Simulation summary

GaAl3P3N in Amm2 by DFT-PBEsol -> θ_D from the mean sound velocity 504.3 K